Crystal & Space group & Case & Theory & Remark & Conduction band minimum below the vacuum level [eV] \\
\hline
Y6MoO12 & R-3 & (0001) surface, ending in 3 O over 3 O and 3 Y, from the bulk band edges & HSE & - & 3.36 \\
Ga$_{3}$Li$_{4}$Si$_{3}$O$_{12}$Br(211) surface & P$\bar{4}$3n & terminated by O (out of LiO), with half a layer of Li and O beneath, from the bulk band edges & HSE & - & 2.92 \\
arsenic trioxide(001) surface & P2$_{1}$ & As-terminated, with O, AsO and O beneath, from the bulk band edges & HSE & - & 2.19 \\
ordered BeTe$_{0.5}$Se$_{0.5}$(110) surface & P$\bar{4}$m2 & terminated by half a layer of Be, with TeSe beneath, from the bulk band edges & r²SCAN & - & 3.79 \\
scandium arsenate(112) surface & Cmcm & O-terminated, with O beneath, from the bulk band edges & HSE & - & 3.58 \\
wolframite-type gallium tantalate(111) surface & - & O-terminated, with O and O beneath, from the bulk band edges & HSE & - & 3.54 \\
barium trisulfide(001) surface & P$\bar{4}$2$_{1}$m & terminated by 2 S, with S beneath, from the bulk band edges & HSE & - & 4.04 \\
ZnTa2N4 & Fd-3m & (110) surface, ending in half a plane of N over half a plane of Ta, half a plane of N and ZnTaN2, from the bulk band edges & HSE & - & 4.76 \\
BiAgBa$_{3}$O$_{6}$(01$\bar{1}$2) surface & R$\bar{3}$c & terminated by half a layer of Bi, with O beneath, from the bulk band edges & r²SCAN & - & 2.62 \\
CsVF4 & P2/c & (010) surface, ending in Cs over Cs and 4 F, from the bulk band edges & r²SCAN+U & - & 1.61 \\
SrCuF4 & I4/mcm & (101) surface, ending in F over Cu, from the bulk band edges & HSE & - & 3.44 \\
Ba3Fe2WO9 & P63mc & (10-10) surface, ending in BaO (out of Ba2FeWO2) over 2 O, BaFeWO (out of Ba2FeWO2) and 4 O, from the bulk band edges & r²SCAN+U & - & 1.90 \\
MgPtAu2O4 & P2/m & (001) surface, ending in 2 O over MgPt, from the bulk band edges & r²SCAN & - & 7.33 \\
NbAg$_{3}$Se$_{2}$S$_{2}$(110) surface & Cmm2 & terminated by half a layer of Ag, with Se beneath, from the bulk band edges & r²SCAN+rVV10 & - & 2.96 \\
(111̄) monoclinic Ag₂TeSeS₂ surface & Cc, No. 9 & terminated by 0.5 Ag (out of AgSe) over S, from the bulk band edges & HSE & - & 3.90 \\
VLiCs$_{2}$O$_{4}$(110) surface & Cmc2$_{1}$ & Cs-terminated, with O and O beneath, from the bulk band edges & HSE & - & 0.10 \\
cesium manganese iodide(11$\bar{2}$0) surface & P6$_{3}$/mmc & terminated by half a layer of CsMnI, with 2 I beneath, from the bulk band edges & HSE & - & 2.01 \\
Zr$_{3}$GeO$_{8}$(112) surface & I$\bar{4}$2m & terminated by 2 O, with O beneath, from the bulk band edges & HSE & - & 3.35 \\
lanthanum indate(11$\bar{2}$0) surface & P6$_{3}$/mmc & LaInO$_{3}$-terminated, with LaInO$_{3}$ beneath, from the bulk band edges & HSE & - & 2.59 \\
SrV$_{2}$O$_{9}$P$_{2}$(001) surface & Pnma & O-terminated, with O and VO$_{2}$P beneath, from the bulk band edges & HSE & - & 4.53 \\
InAsO$_{4}$·H$_{2}$O(010) surface & P$\bar{1}$ & O-terminated, with H beneath, from the bulk band edges & r²SCAN & - & 4.23 \\
IrNiF$_{6}$(10$\bar{1}$2) surface & P$\bar{3}$1c & terminated by 2 F, with 2 F beneath, from the bulk band edges & r²SCAN & - & 6.95 \\
huntite-type holmium aluminum borate(11$\bar{2}$3) surface & - & O-terminated, with 2 O, O and Ho beneath, from the bulk band edges & HSE & 4f levels left out & 1.06 \\
ZnDyPO(10$\bar{1}$1) surface & R$\bar{3}$m & Zn-terminated, with P and O beneath, from the bulk band edges & r²SCAN & 4f levels left out & 2.37 \\